## LaIrRhSnP [P4/nmm, tetragonal], neutral antisite Sn on the Rh sublattice, supercell size: 30 atoms, reference: pure elements
SevenNet-0 (machine-learned potential) results
E_form: 1.84 eV

## LaPd₂Al₂ [P4/nmm, tetragonal], neutral antisite La on the Al sublattice (4-fold site), supercell size: 30 atoms, reference: pure elements
GGA-PBEsol results
E_form: 1.28 eV

## Pt₃Pd₅ [R3̄m, rhombohedral], neutral Pd vacancy (site 1 of 3), 32-atom simulation cell, Pt-rich chemical potentials
r²SCAN+SOC results
remark: doubtful: it includes the strain energy of another functional's geometry
E_form: 1.02 eV

## SnSCNF [Pnma, orthorhombic], neutral Sn vacancy, supercell size: 40 atoms, reference: pure elements
PET-OMat-S (machine-learned potential) results
remark: doubtful: it includes the strain energy of another functional's geometry
E_form: 3.34 eV

## NaHgF₃ [R3c, rhombohedral], neutral antisite Na on the Hg sublattice, supercell size: 40 atoms, reference: pure elements
HSE06 results
remark: doubtful: it includes the strain energy of another functional's geometry
E_form: -0.75 eV

## Ag₅In₂Sn [Pmmm, orthorhombic], neutral Ag vacancy (site 3 of 4), supercell size: 32 atoms, reference: pure elements
GGA-PBEsol results
E_form: 0.40 eV

## Y₄GaN₃ [P6₃/mmc, hexagonal], neutral antisite Ga on the Y sublattice (6-fold site), supercell size: 48 atoms, reference: pure elements
LDA results
remark: doubtful: it includes the strain energy of another functional's geometry
E_form: 5.19 eV

## YScN₂ [P2/m, monoclinic], neutral antisite Y on the Sc sublattice (site 2 of 2), supercell size: 24 atoms, reference: pure elements
MACE-MPA-0 (machine-learned potential) results
E_form: 0.62 eV